First-principles data

compound & space group & system & method & remark & highest phonon wavenumber at q = 0 (without LO–TO splitting) [1/cm] \\
\hline
In2MnZnF6 & No. 225 & +2% biaxial strain in the (110) plane & PBEsol & without LO-TO splitting & 443 \\